| Formula | Method | Remark | Result |
|---|---|---|---|
| loss of one H atom from adsorbed CH₃NH to the Al/Sc-terminated Al₃Sc(111) surface, leaving CH₂NH* and H* | harmonic transition-state theory on RPBE//rev-vdW-DF2 | - | 200 °C forward rate constant, log10(k/s⁻¹) 2.7; 300 °C forward rate constant, log10(k/s⁻¹) 4.5; 400 °C forward rate constant, log10(k/s⁻¹) 5.7; log10 of the reverse rate coefficient in s⁻¹ per surface site at 300 °C, for unit coverages of the reacting species 4.9 |
| surface reaction CH₃CH₂CH₂CH₃_ads → CH₃CH₂CH₂CH₂_ads + H_ads on single-crystal Ru(101̄1) | harmonic transition-state theory on r²SCAN+rVV10//rev-vdW-DF2 | the same calculation in rev-vdW-DF2 missed its lab check on barriers | 200 °C forward rate constant, log10(k/s⁻¹) 7.5; 300 °C forward rate constant, log10(k/s⁻¹) 8.3; 400 °C forward rate constant, log10(k/s⁻¹) 8.9; log10 of the reverse rate coefficient in s⁻¹ per surface site at 300 °C, for unit coverages of the reacting species 2.4; log10 of the reaction probability per gas-surface collision at 300 °C -0.8 |
| reaction Si2H6* + I* → SiH3SiH2* + HI* on Si-terminated ZrSi2(021) (axes c < a < b) | harmonic transition-state theory on optB88-vdW//rev-vdW-DF2 | the same calculation in rev-vdW-DF2 missed its lab check on barriers; a pose with a barely broken bond is lower; the path may rise further; only an estimate, as no saddle converged | lg(kf/s⁻¹) at 200 °C, site-normalised, unit coverages 2.5; lg(kf/s⁻¹) at 300 °C, site-normalised, unit coverages 4.2; lg(kf/s⁻¹) at 400 °C, site-normalised, unit coverages 5.4 |
| surface reaction Al(CH₃)I_ads → Al(CH₃)_ads + I_ads on single-crystal Mo(110) | harmonic transition-state theory on rev-vdW-DF2 | this method missed its lab check on barriers; an adsorbate has partly split; a pose with a barely broken bond is lower; an earlier saddle may be higher | 200 °C forward rate constant, log10(k/s⁻¹) 12.9; 300 °C forward rate constant, log10(k/s⁻¹) 12.8; 400 °C forward rate constant, log10(k/s⁻¹) 12.8 |
| loss of one Cl atom from adsorbed SiCl₂CH₂CHCH₂ to the Ni/Si-terminated NiSi(111) surface, leaving SiClCH₂CHCH₂* and Cl* | harmonic transition-state theory on optB88-vdW//rev-vdW-DF2 | the same calculation in rev-vdW-DF2 missed its lab check on barriers | 200 °C forward rate constant, log10(k/s⁻¹) 11.2; 300 °C forward rate constant, log10(k/s⁻¹) 11.5; 400 °C forward rate constant, log10(k/s⁻¹) 11.7 |
| Ta(CH₃)(NH₂)Cl₂* dissociation to Ta(CH₃)(NH)Cl₂* + H* over ε-TaN(101̄1) with N termination | harmonic transition-state theory on optB88-vdW//rev-vdW-DF2 | the same calculation in rev-vdW-DF2 missed its lab check on barriers | 200 °C forward rate constant, log10(k/s⁻¹) 2.9; 300 °C forward rate constant, log10(k/s⁻¹) 4.7; 400 °C forward rate constant, log10(k/s⁻¹) 5.9; log10 of the reverse rate coefficient in s⁻¹ per surface site at 300 °C, for unit coverages of the reacting species -8.1 |
| the reaction CH3NH2* → CH3* + NH2* on Al/Co-terminated CoAl(110) | harmonic transition-state theory on RPBE//rev-vdW-DF2 | - | 200 °C forward rate constant, log10(k/s⁻¹) -8.8; 300 °C forward rate constant, log10(k/s⁻¹) -4.9; 400 °C forward rate constant, log10(k/s⁻¹) -2.1; log10 of the reverse rate coefficient in s⁻¹ per surface site at 300 °C, for unit coverages of the reacting species -6.8; log10 of the reaction probability per gas-surface collision at 300 °C -18.2 |
| reaction between adsorbed H₂O and one oxygen adatom to yield 2 surface-bound OH species on the Al/Ni-terminated (110) face of NiAl | harmonic transition-state theory on RPBE//rev-vdW-DF2 | - | lg(kf/s⁻¹) at 200 °C, site-normalised, unit coverages 9.2; lg(kf/s⁻¹) at 300 °C, site-normalised, unit coverages 9.7; lg(kf/s⁻¹) at 400 °C, site-normalised, unit coverages 10.1; log10 of the reverse rate coefficient in s⁻¹ per surface site at 300 °C, for unit coverages of the reacting species 9.7 |
| the reaction Ta(CH3)Cl4* → TaCl4* + CH3* on Al-terminated Al3Ta(110) | harmonic transition-state theory on RPBE//rev-vdW-DF2 | - | 200 °C forward rate constant, log10(k/s⁻¹) 4.8; 300 °C forward rate constant, log10(k/s⁻¹) 5.9; 400 °C forward rate constant, log10(k/s⁻¹) 6.8 |
| splitting of SiFN(CH₃)₂* into N(CH₃)₂* and SiF* on the tetragonal WSi₂(112) surface with silicon as the outermost layer | harmonic transition-state theory on optB88-vdW//rev-vdW-DF2 | the same calculation in rev-vdW-DF2 missed its lab check on barriers; the surface itself rearranges | 200 °C forward rate constant, log10(k/s⁻¹) 11.7; 300 °C forward rate constant, log10(k/s⁻¹) 12.0; 400 °C forward rate constant, log10(k/s⁻¹) 12.2; log10 of the reverse rate coefficient in s⁻¹ per surface site at 300 °C, for unit coverages of the reacting species 10.7 |
| cleavage of fluorine from surface-bound SiClF₂, with SiClF and F both staying adsorbed, on Mo₃Si(110) terminated by silicon | harmonic transition-state theory on rev-vdW-DF2 | this method missed its lab check on barriers | 200 °C forward rate constant, log10(k/s⁻¹) 5.9; 300 °C forward rate constant, log10(k/s⁻¹) 7.1; 400 °C forward rate constant, log10(k/s⁻¹) 8.0; log10 of the reverse rate coefficient in s⁻¹ per surface site at 300 °C, for unit coverages of the reacting species 10.5 |
| loss of one H atom from adsorbed CH₃CH₂CH₂CH₃ to the Al/Rh-terminated RhAl(110) surface, leaving CH₃CH₂CH₂CH₂* and H* | harmonic transition-state theory on optB88-vdW//rev-vdW-DF2 | the same calculation in rev-vdW-DF2 missed its lab check on barriers | 200 °C forward rate constant, log10(k/s⁻¹) 3.2; 300 °C forward rate constant, log10(k/s⁻¹) 4.8; 400 °C forward rate constant, log10(k/s⁻¹) 6.0; log10 of the reverse rate coefficient in s⁻¹ per surface site at 300 °C, for unit coverages of the reacting species 7.8; log10 of the reaction probability per gas-surface collision at 300 °C -6.2 |
| reaction Rh(CH₂CHCH₂)(a) → Rh(CH₂CHCH)(a) + H(a) on RhSi(011) in the MnP structure with Si termination (axes b < a < c) | harmonic transition-state theory on r²SCAN+rVV10//rev-vdW-DF2 | the same calculation in rev-vdW-DF2 missed its lab check on barriers; the barrier may be too low, as DFT didn't follow the whole path | 200 °C forward rate constant, log10(k/s⁻¹) 0.5; 300 °C forward rate constant, log10(k/s⁻¹) 2.6; 400 °C forward rate constant, log10(k/s⁻¹) 4.1; log10 of the reverse rate coefficient in s⁻¹ per surface site at 300 °C, for unit coverages of the reacting species 7.9 |
| surface reaction Ti(CH₃)Cl₃* + SiCl₃* ⟶ Ti(CH₃)Cl₂* + SiCl₄* on the Si-terminated C54-TiSi₂(111) slab | harmonic transition-state theory on rev-vdW-DF2 | this method missed its lab check on barriers; only an estimate, as no saddle converged | lg(kf/s⁻¹) at 200 °C, site-normalised, unit coverages -1.9; lg(kf/s⁻¹) at 300 °C, site-normalised, unit coverages 0.6; lg(kf/s⁻¹) at 400 °C, site-normalised, unit coverages 2.3 |
| reaction Ti(CH3)2Cp2* + H* → Ti(CH3)2(Cp)* + CpH* on Al-terminated Al3Ti(110) | harmonic transition-state theory on r²SCAN+rVV10//rev-vdW-DF2 | the same calculation in rev-vdW-DF2 missed its lab check on barriers; may include the slab's own magnetism; only an estimate, as no saddle converged | lg(kf/s⁻¹) at 200 °C, site-normalised, unit coverages -5.7; lg(kf/s⁻¹) at 300 °C, site-normalised, unit coverages -2.3; lg(kf/s⁻¹) at 400 °C, site-normalised, unit coverages 0.1; log10 of the reverse rate coefficient in s⁻¹ per surface site at 300 °C, for unit coverages of the reacting species -4.4 |
| dissociation of adsorbed cyclo[C(CHCH₃)CHCHCHCH] into cyclo[C(CHCH₂)CHCHCHCH]* and H* on Rh(211) | harmonic transition-state theory on RPBE//rev-vdW-DF2 | - | 200 °C forward rate constant, log10(k/s⁻¹) 9.0; 300 °C forward rate constant, log10(k/s⁻¹) 9.6; 400 °C forward rate constant, log10(k/s⁻¹) 10.0; log10 of the reverse rate coefficient in s⁻¹ per surface site at 300 °C, for unit coverages of the reacting species 5.8; log10 of the reaction probability per gas-surface collision at 300 °C 0.0 |
| the reaction CH3CHC* → CH2CHC* + H* on Si-terminated hexagonal MoSi2(10-11) | harmonic transition-state theory on RPBE//rev-vdW-DF2 | the surface itself rearranges | 200 °C forward rate constant, log10(k/s⁻¹) -2.3; 300 °C forward rate constant, log10(k/s⁻¹) 0.3; 400 °C forward rate constant, log10(k/s⁻¹) 2.2; log10 of the reverse rate coefficient in s⁻¹ per surface site at 300 °C, for unit coverages of the reacting species 3.0 |
| SiH₄* + Br* → SiH₃* + HBr* on Si-terminated NbSi₂(101̄2) | harmonic transition-state theory on RPBE//rev-vdW-DF2 | the surface itself rearranges; a lower path, on which other bonds change too, may exist; only an estimate, as no saddle converged | lg(kf/s⁻¹) at 200 °C, site-normalised, unit coverages -4.2; lg(kf/s⁻¹) at 300 °C, site-normalised, unit coverages -1.1; lg(kf/s⁻¹) at 400 °C, site-normalised, unit coverages 1.1; log10 of the reverse rate coefficient in s⁻¹ per surface site at 300 °C, for unit coverages of the reacting species 6.2 |
| dissociation of adsorbed AlBr₂Cl into adsorbed AlBr₂ and an adsorbed Cl atom on Al-terminated γ-TiAl(110) | harmonic transition-state theory on r²SCAN+rVV10//rev-vdW-DF2 | the same calculation in rev-vdW-DF2 missed its lab check on barriers; the slab's lower magnetic state isn't used | 200 °C forward rate constant, log10(k/s⁻¹) 10.4; 300 °C forward rate constant, log10(k/s⁻¹) 10.9; 400 °C forward rate constant, log10(k/s⁻¹) 11.1; log10 of the reverse rate coefficient in s⁻¹ per surface site at 300 °C, for unit coverages of the reacting species 11.8; log10 of the reaction probability per gas-surface collision at 300 °C 0.0 |
| surface reaction IrF₆_ads → IrF₅_ads + F_ads on single-crystal Ir(111) | harmonic transition-state theory on rev-vdW-DF2 | this method missed its lab check on barriers | 200 °C forward rate constant, log10(k/s⁻¹) 10.6; 300 °C forward rate constant, log10(k/s⁻¹) 10.9; 400 °C forward rate constant, log10(k/s⁻¹) 11.2; log10 of the reverse rate coefficient in s⁻¹ per surface site at 300 °C, for unit coverages of the reacting species 4.1; log10 of the reaction probability per gas-surface collision at 300 °C 0.0 |
| reaction Ir(Cp)* + H* → Ir* + CpH* on Al/Ir-terminated IrAl(110) | harmonic transition-state theory on r²SCAN+rVV10//rev-vdW-DF2 | the same calculation in rev-vdW-DF2 missed its lab check on barriers; only an estimate, as no saddle converged | lg(kf/s⁻¹) at 200 °C, site-normalised, unit coverages -21.2; lg(kf/s⁻¹) at 300 °C, site-normalised, unit coverages -15.7; lg(kf/s⁻¹) at 400 °C, site-normalised, unit coverages -11.8; log10 of the reverse rate coefficient in s⁻¹ per surface site at 300 °C, for unit coverages of the reacting species -4.6 |
| Zn(C₂H₅)* dissociation into Zn* and C₂H₅* on Ni(111) | harmonic transition-state theory on r²SCAN+rVV10//rev-vdW-DF2 | the same calculation in rev-vdW-DF2 missed its lab check on barriers | 200 °C forward rate constant, log10(k/s⁻¹) 5.1; 300 °C forward rate constant, log10(k/s⁻¹) 6.3; 400 °C forward rate constant, log10(k/s⁻¹) 7.2; log10 of the reverse rate coefficient in s⁻¹ per surface site at 300 °C, for unit coverages of the reacting species 6.9 |
| reaction CuI* + BH2* → Cu* + BH2I* on Cu(111) | harmonic transition-state theory on r²SCAN+rVV10//rev-vdW-DF2 | the same calculation in rev-vdW-DF2 missed its lab check on barriers; no saddle was found on the path; a reactant or product has no intact minimum | lg(kf/s⁻¹) at 200 °C, site-normalised, unit coverages 9.3; lg(kf/s⁻¹) at 300 °C, site-normalised, unit coverages 10.0; lg(kf/s⁻¹) at 400 °C, site-normalised, unit coverages 10.5 |
| loss of one F atom from adsorbed PF₂ to the Co/Si-terminated CoSi(100) surface, leaving PF* and F* | harmonic transition-state theory on rev-vdW-DF2 | this method missed its lab check on barriers | 200 °C forward rate constant, log10(k/s⁻¹) 9.6; 300 °C forward rate constant, log10(k/s⁻¹) 10.2; 400 °C forward rate constant, log10(k/s⁻¹) 10.7; log10 of the reverse rate coefficient in s⁻¹ per surface site at 300 °C, for unit coverages of the reacting species 6.2 |